First-principles data

With TASK, we obtain for an O vacancy with added H and F near the interface of SiO2 on Si0.75Ge0.25(001) strained to Si (0.3 Å deep in Si$_{0.75}$Ge$_{0.25}$, measured from interface 1) (remark: one site in one model; shallow levels aren't counted) a stable charge across the gap of Si0.75Ge0.25 of 0.00 e. Calculations on B on Si's site with added H near the interface of pseudomorphic Si0.75Ge0.25 on Si(001) (Si side of interface 1, d = 3.4 Å) with TASK (remark: one site in one model; shallow levels aren't counted) yield a stable charge across the gap of Si0.75Ge0.25 of 0.00 e.